DFT results

| Compound | Symmetry | Case | Theory | min. optical phonon freq. at Γ (imag. as negative) [cm^-1] |
|---|---|---|---|---|
| Y2ScCu3 | P4/mmm | - | PBEsol | 78.10 |
| W4Nb3Mo | Cm | +1.5% biaxial strain in the (001) plane, other dimensions held | PBEsol | 138.5 |